compound & space group & system & functional & result \\
\hline
Cl substituted for Si at the (113) twin boundary in TiSi$_2$ (C54 structure) & - & 2.79 solute atoms per nm², with a the shortest axis and c the longest & r2SCAN meta-GGA & minimum Cl-Ti internuclear distance 2.50 Å; minimum Cl-Si internuclear distance 2.74 Å; Q$_{Bader}$ of solute Cl -0.77 e; dilation normal to the GB plane relative to the clean GB 0.16 Å \\
titanium nitride (TiN) & Fm$\bar{3}$m & Cl interstitial (Cl$_{\mathrm{i}}$), another low site, Cl takes a site of N and pushes that atom out, Cl next to 6 Ti and 10 N, host N displaced off the lattice sites, 0.13 Å from the nearest ideal N site & r2SCAN meta-GGA & shortest chlorine-titanium distance 2.37 Å; shortest chlorine-nitrogen distance 2.92 Å \\